First-principles data

We ran r2SCAN+rVV10 on the reaction HfCp2Me2 → C12H15Hf* + H* (by C-H scission; HfCp2Me2 = bis(cyclopentadienyl)dimethylhafnium) at a full inhibitor layer of acetic acid (bound by AcOH → C2H3O2* + ½ H2; 7.6 per nm²) on bare Ru(0001) (1.57 nm² cell) (remark: not checked against measurements; a surface atom is drawn up, over an unknown barrier; from a constrained structure, not a true saddle; the inhibitors move aside, over an unknown barrier) and found that its transition-state energy relative to the separated reactants is 5.68 eV, its reaction barrier from the adsorbed state is 6.15 eV and its shift of the transition-state energy by the inhibitor, inhibited less uninhibited surface, each at its best site is 7.07 eV.
When the reaction MoF5* + H2 → MoHF4* + HF on disordered RuO2 layer on Ru(0001), with 3.8 OH per nm² (a model of ruthenium's native oxide), carrying the product of O-H* + MoF6 → O-MoF5* + HF (1.57 nm² cell, gas at 10 Pa) is calculated with transition-state theory on r2SCAN+rVV10 (remark: not checked against measurements; one patch of a glass that a learned potential made; the precursor's own reaction is doubtful), the Arrhenius activation energy of the reaction from the adsorbed state at 250 °C is 1.43 eV, the log10 of the prefactor of the reaction from the adsorbed state in s⁻¹ at 250 °C is 11.1, the log10(k/s⁻¹) from the adsorbed state at 250 °C is -2.7 and the log10 of the reaction probability per surface collision at 250 °C is -15.7.
When the reaction Ru(chd)(CO)3 → Ru(CO)3* + chd* (Ru(chd)(CO)3 = tricarbonyl(1,3-cyclohexadiene)ruthenium) at a full inhibitor layer of 3-hexyne (bound by hexyne → C6H9* + ½ H2; 2.7 per nm²), less one molecule per cell, on Cu(111) (clean surface) (1.48 nm² cell) is calculated with rev-vdW-DF2//r2SCAN+rVV10 (remark: not checked against measurements; the inhibitors move aside, over an unknown barrier; the top may be a constrained point on the way into the layer), the transition-state energy relative to the separated reactants is -0.16 eV and the shift of the transition-state energy by the inhibitor, inhibited less uninhibited surface, each at its best site is 0.36 eV.
We ran transition-state theory on HSE06-D3(BJ)//r2SCAN+rVV10 on H2 adsorbed on amorphous TiO2 with 4.1 OH per nm² after the reaction O-H* + Mo(PhEt)2 → O-Mo(PhEt)(PhEt·H)* (1.46 nm² cell, gas at 10 Pa) (remark: not checked against measurements; one patch of a glass that a learned potential made; the precursor's own reaction is doubtful) and found that its log10 of the equilibrium fractional coverage of the molecular (non-dissociated) precursor state at 250 °C, ignoring its reactions is -6.8.
We ran rev-vdW-DF2//r2SCAN+rVV10 on tetraisopropoxohafnium adsorbed on a full inhibitor layer of aniline (bound by aniline → C6H6N* + ½ H2; 2.7 per nm²) on W(110) (clean surface) (1.48 nm² cell) (remark: not checked against measurements) and found that its molecular adsorption energy (negative if bound) is -1.17 eV.
When bis(hexafluoroacetylacetonato)copper adsorbed on amorphous SiO2 with 4.1 OH per nm² (2.90 nm² cell) is calculated with transition-state theory on r2SCAN+rVV10 (remark: not checked against measurements; one patch of a glass that a learned potential made; the slab has a lower form), the activation energy for molecular desorption from the Arrhenius equation at 250 °C is 1.31 eV, the base-10 logarithm of the Arrhenius A factor for non-dissociative desorption in s⁻¹ at 250 °C is 18.6, the 150 °C rate constant for desorption as the intact molecule, as log10(k/s⁻¹) is 3.0, the 250 °C rate constant for desorption as the intact molecule, as log10(k/s⁻¹) is 6.0, the 350 °C rate constant for desorption as the intact molecule, as log10(k/s⁻¹) is 8.0 and the 450 °C rate constant for desorption as the intact molecule, as log10(k/s⁻¹) is 9.5.
We ran optB88-vdW//r2SCAN+rVV10 on the reaction Mo(cht)(CO)2* + H2 → Mo(cht)(CO)2(H2) (which leaves the surface) on Cu2O(100) with 5.6 bridging OH per nm² (a model of copper's native oxide), carrying the product of Mo(cht)(CO)3 → Mo(cht)(CO)2* + CO (1.43 nm² cell) (remark: not checked against measurements; the reference surface relaxed to a lower form) and found that its reaction barrier from the adsorbed state is 0.86 eV, its transition-state energy relative to the separated reactants is 0.74 eV, its ΔE_r for forming the adsorbed products from the non-interacting reactants is 0.29 eV, its ΔE, separated reactants → separated products is 1.12 eV and its desorption energy of the gaseous by-product is 0.82 eV.
We ran transition-state theory on HSE06-D3(BJ)//r2SCAN+rVV10 on the reaction O-H* + MoO2Cl2 → O-MoO2Cl* + HCl at a full inhibitor layer of butylphosphonic acid (bound by BuPO3H2 → PC4H10O3* + H*; 2.8 per nm²) on Co native oxide surface model: wurtzite CoO(0001), 5.7 OH/nm², all bridging (1.40 nm² cell, gas at 10 Pa) (remark: not checked against measurements; an unconfirmed saddle; its electronic state is in doubt; with estimated vibrations) and found that its Arrhenius activation energy of the reaction from the adsorbed state at 400 °C is 1.55 eV, its log10(k/s⁻¹) from the adsorbed state at 400 °C is 1.6 and its log10 of the reaction probability per surface collision at 400 °C is -7.7.
When the reaction MoOCl4 → MoCl4* + O* on Rh(111) (clean surface) (0.99 nm² cell, gas at 10 Pa) is calculated with transition-state theory on rev-vdW-DF2//r2SCAN+rVV10 (remark: this method missed its lab check on sticking probabilities; a lower path may exist; a lower, reacted state exists; its electronic state is in doubt; r2SCAN+rVV10's magnetism here may be an artefact; with estimated vibrations), the log10(k/s⁻¹) from the adsorbed state at 250 °C is 4.0.
We ran r2SCAN+rVV10 on Mo(CO)6 adsorbed on a full inhibitor layer of 1-octanethiol (bound by OctSH → C8H17S* + ½ H2; 5.6 per nm²), less one molecule per cell, on clean TiN (100) facet (1.78 nm² cell) (remark: its electronic state is in doubt; the reference layer relaxed to a lower form) and found that its shortest O–H distance between the molecule and an inhibitor (O in the molecule, H in the inhibitor) is 2.49 Å, its height of the precursor's Mo relative to the undisturbed layer's topmost non-H atom is 2.2 Å and its q_Bader of the adsorbed molecule is -0.02 e.
We ran r2SCAN+rVV10 on MoCl5 adsorbed on aminated (001) facet of monoclinic HfO2 with bridge sites occupied by NH2 at 3.8 groups/nm² and OH at 3.8 groups/nm² (1.06 nm² cell) (remark: the adsorbed molecule has a nearly broken bond; the slab has a lower form) and found that its nearest-neighbour distance from the molecule's Mo to surface O is 1.94 Å, its nearest-neighbour distance from the molecule's Cl to surface Hf is 2.65 Å, its nearest-neighbour distance from the molecule's Mo to surface N is 2.30 Å, its percentage elongation of the most stretched Mo-Cl bond of the adsorbate is 22 % and its q_Bader of the adsorbed molecule is -0.40 e.
When the reaction MoCl5 → MoCl4* + Cl* at a full inhibitor layer of aniline (bound by aniline + OH* → C6H6N* + H2O; 4.9 per nm²), less one molecule per cell, on hydroxylated wurtzite ZnO(0001), with 5.6 bridging OH per nm² (1.44 nm² cell) is calculated with HSE06-D3(BJ)//r2SCAN+rVV10 (remark: not checked against measurements; the inhibitors move aside, over an unknown barrier; the polar slab has an unscreened field; the top may be a constrained point on the way into the layer; the top of the way in, as none of the reaction's own was located), the transition-state energy relative to the separated reactants is -1.05 eV and the shift of the transition-state energy by the inhibitor, inhibited less uninhibited surface, each at its best site is 3.65 eV.
We ran transition-state theory on optB88-vdW//r2SCAN+rVV10 on the reaction O-H* + Si3H8 → O-SiH2(SiH3)* + SiH4 on amorphous Al2O3 with 7.2 OH/nm² (1.11 nm² cell, gas at 10 Pa) (remark: not checked against measurements; one patch of a glass that a learned potential made; other bonds change too; the slab has a lower form; with estimated vibrations) and found that its log10 of the desorption rate constant of the gaseous product in s⁻¹ at 250 °C is 12.9.
We ran transition-state theory on HSE06-D3(BJ)//r2SCAN+rVV10 on the reaction O-H* + HfCl4 → O-HfCl3* + HCl at a full inhibitor layer of bis(dimethylamino)dimethylsilane (bound by SiMe2(NMe2)2 + H* → SiC4H12N* + C2H7N; 2.0 per nm²), less one molecule per cell, on amorphous MoO3 with 4.1 OH/nm² (model of the native oxide on Mo) (1.46 nm² cell, gas at 10 Pa) (remark: not checked against measurements; an unconfirmed saddle; one patch of a glass that a learned potential made; with estimated vibrations) and found that its log10(r_net / s⁻¹) per site at 150 °C, competing reactions neglected is 4.1, its log10(r_net / s⁻¹) per site at 250 °C, competing reactions neglected is 4.0 and its log10(r_net / s⁻¹) per site at 350 °C, competing reactions neglected is 3.7.
We ran transition-state theory on optB88-vdW//r2SCAN+rVV10 on the reaction Ru(tmm)(CO)3 → Ru(CO)3* + tmm* (Ru(tmm)(CO)3 = tricarbonyl(trimethylenemethane)ruthenium) on O-precovered Mo(110) (θ = 0.5 ML, threefold hollows, 2×1 structure) (1.12 nm² cell, gas at 10 Pa) (remark: r2SCAN+rVV10 missed its lab check on sticking probabilities; a lower, reacted state exists; crowded by its periodic images; with estimated vibrations) and found that its Arrhenius activation energy of the reaction from the adsorbed state at 250 °C is 0.50 eV, its log10(k/s⁻¹) from the adsorbed state at 250 °C is 8.9, its log10 of the reverse rate constant in s⁻¹ at 250 °C is 8.3 and its log₁₀ of the forward reaction rate per surface site (s⁻¹) at 250 °C, back reaction ignored is 0.6.
We ran r2SCAN+rVV10 on the reaction N-H* + MoCl5 → N-MoCl4* + HCl on NH2/H-terminated Si(100)-(2×1) (one of each per dimer, all NH2 on the same side of the dimer row) (1.18 nm² cell) (remark: this method missed its lab check on barriers; a higher saddle may lie on the way; includes a rearrangement of the surface; the adsorbed molecule has a nearly broken bond; the saddle covers only part of the step; the saddle may be that of another motion) and found that its reaction barrier from the adsorbed state is 1.11 eV.